DFT results

[PBEsol] ordered K₂S₀.₅Se₀.₅ (R3̄m) (remark: without LO-TO splitting): top zone-centre optical mode = 175 cm-1